First-principles data

SnZn2Se4 [I-4], external pressure of 1.5 GPa | GGA-PBEsol (remark: without LO-TO splitting) | highest-frequency Γ mode without LO–TO splitting: 245 1/cm
HgZn2SeTe2 [Imm2] | PET-OMAD-S+D3(BJ) (machine-learned potential) (remark: without LO-TO splitting) | highest-frequency Γ mode without LO–TO splitting: 231 1/cm
scandium(III) selenide [Pnma], biaxially strained by +4.5% in the (001) plane, cell otherwise fixed | HSE (remark: without LO-TO splitting) | highest-frequency Γ mode without LO–TO splitting: 262 1/cm
Sc2YAl2N5 [R3m] | r²SCAN (remark: without LO-TO splitting) | highest-frequency Γ mode without LO–TO splitting: 720 1/cm